germanium(IV) sulfide (GeS₂) [I4̄2d, tetragonal], Li-for-Ge substitution, 1-in-10 replacement by DFT (r2SCAN) -> cell spin magnetic moment 3 μB, largest atomic spin magnetic moment 0.363 μB
HfMo₂CrN₄ [Pm, monoclinic], neutral vacant N site (site 4 of 8), 32 atoms per supercell by hybrid DFT (HSE06) -> cell spin magnetic moment 0.127 μB, largest atomic spin magnetic moment 2.522 μB
BaSr₂AlO₄F [I4/mcm, tetragonal], Bi-for-Sr substitution, 1-in-8 replacement by SCAN+rVV10 -> cell spin magnetic moment 1 μB, largest atomic spin magnetic moment 0.418 μB
WPt₆Ni [P4/mmm, tetragonal], neutral vacant Pt site (next to 8 Pt and 4 W), 32 atoms per supercell by HISS (remark: doubtful) -> cell spin magnetic moment 5.964 μB